Calculated properties

Mn3Ni5Be8 (space group I4/mmm) | r2SCAN+rVV10 | density 5.86 g/cm³ | energy above competing phases 43 meV/atom | cohesive energy 4.44 eV/atom | states at Fermi level 0.50 per eV per atom
Cl3ORe (space group P42/mnm, tetragonal) | r2SCAN+rVV10 | density 4.82 g/cm³ | energy above competing phases -22 meV/atom | cohesive energy 4.10 eV/atom